indium interstitial near the heterointerface of an amorphous Al$_2$O$_3$ film on amorphous InGaZn$_4$O$_7$, 4.7 Å into the amorphous InGaZn4O7 from interface 2, bonded to 5 O at charge +3 / HISS (remark: one site in one model; shallow levels aren't counted; includes a wider rearrangement of the stack; the defect moves or rebonds away from this site) / equilibrium charge state over the entire bandgap of amorphous InGaZn$_4$O$_7$: 3 e